Calculated properties

crystal & space group & system & theory & remark & result \\
\hline
Ag2CdGeSe4 & Pna21 & - & G0W0 from r²SCAN & - & complexity factor of the electrons by G0W0 0.9; electron mass by G0W0, in the lightest direction 0.11 mₑ; electron mass by G0W0, in the heaviest direction 0.12 mₑ; assured complexity factor of the electrons by G0W0 0.9; assured density-of-states mass of the electrons by G0W0 0.11 mₑ \\
SrLaMnNbO$_6$ & Pc & - & HSE06, on the structure from r²SCAN, of the electrons alone, at long wavelengths & - & birefringence 0.024; refractive index 2.110 \\
K2Ta3Cl9 & C2/m & - & r2SCAN & - & net magnetic moment 0.00 μB per atom \\
Bi$_4$TeS$_2$ & R-3m & - & r²SCAN+rVV10 & - & bulk modulus 39 GPa \\
BaSrCoN2 & C2/m & - & r2SCAN & - & formation energy -0.55 eV per atom \\
PrFeCo4 & P-6m2 & - & r2SCAN & 4f levels left out & computed band gap 0.00 eV \\
Tl$_3$TaS$_4$ & I-43m & - & r2SCAN & - & density 6.59 g/cm³; energy above competing phases -53 meV/atom; cohesive energy 4.07 eV/atom \\
Ca$_3$Sn$_2$O$_7$ & Cmc2$_1$ & - & r²SCAN+rVV10 & - & net magnetic moment 0.00 μB per atom \\
ZrBi(010) surface & Cmcm & - & r2SCAN & - & work function 4.33 eV \\
MgZn$_2$Te$_3$ & Cc & temperature: 300 & PBEsol & - & lattice thermal conductivity along c at 300 K by the Boltzmann equation in PBEsol 10.59 W/(m K) \\
TlSrCl$_3$ & Pnma & carriers: electrons & HSE06 & - & electron mass in HSE06, in the lightest direction 1.23 mₑ; electron mass in HSE06, in the heaviest direction 3.17 mₑ; assured density-of-states mass of the electrons in HSE06 1.89 mₑ; complexity factor of the electrons in HSE06 1.5; assured complexity factor of the electrons in HSE06 1.4; least vertical distance from the electrons' band to the next, near its edge, in HSE06 0.00 eV \\
Ni$_7$Ir & Fm-3m & - & PBEsol & - & bulk modulus 242 GPa \\
CaBi2O(BO3)2 & P63/m & - & Meep, on r²SCAN+rVV10 with the gap of HSE06 & - & efficiency of a flat lens's zone at 532 nm 39.9 % \\
half-Heusler ScNiSb & - & - & r2SCAN & - & formation energy -0.98 eV per atom \\
Cr$_2$Ta$_2$O$_{11}$ & R-3m & - & Meep, on r²SCAN+U with the gap of HSE06 & - & wire-grid extinction ratio at 193 nm 25.7 dB; wire-grid transmittance at 193 nm 28 % \\
TmMn6Al6 & Imm2 & (010) surface & r2SCAN & - & surface energy 1.60 J/m² \\